Calculated properties

Q: What does rev-vdW-DF2 give for Cu(CH3NC(CH3)NCH2)/Cu(111)?
A: The d_min(Cu_ads-Cu_surf) is 2.36 Å, the d(C_ads–Cu_surf), shortest is 2.16 Å, the d(N_ads–Cu_surf), shortest is 1.94 Å, the maximum C-N bond length within the adsorbate is 1.46 Å, the adsorbate C–C bond length is 1.51 Å and the Cu–N bond length in the adsorbate is 1.89 Å.

Q: What does rev-vdW-DF2 give for Cu(hfac)2 adsorbed on Al-terminated θ-CuAl2(001) precovered with 3.8 C2H5 per nm² (1.83 nm² cell, hfac: hexafluoroacetylacetonate) (remark: the surface itself rearranges)?
A: The d_min(Cu_ads-Cu_surf) is 2.38 Å, the d(Cu_ads–Al_surf), shortest is 2.47 Å, the d(O_ads–Al_surf), shortest is 1.78 Å, the d(C_ads–Al_surf), shortest is 2.12 Å, the d(F_ads–Al_surf), shortest is 2.15 Å and the maximum Cu-O bond length within the adsorbate is 2.19 Å.